Computed values

rutile SnO$_{2}$ (P4$_{2}$/mnm), Bi replacing Sn (Bi$_{Sn}$), charge 0, spin 1/2, about D2h symmetry | PBEsol on HSE06 geometries | net spin on all the Bi atoms: 0.17 electrons | net spin on all the O atoms: 0.74 electrons | net spin on all the Sn atoms: 0.09 electrons
bixbyite In$_{2}$O$_{3}$, Bi replacing In (Bi$_{In}$), S = 1/2 center of charge +1 and roughly C2 symmetry, on the In site coordinated by 6 O at 2.19 Å on average | DD-PBE0 on HSE06 geometries | net spin on all the Bi atoms: 0.19 electrons | net spin on all the In atoms: 0.01 electrons | net spin on all the O atoms: 0.80 electrons